Computed values

## Ga4NP2Sb [P3m1], +2% uniaxial strain along [1-100], other dimensions held
r²SCAN+rVV10 results
electronic density of states near the Fermi level (within about 0.2 eV): 0.091 states/eV per atom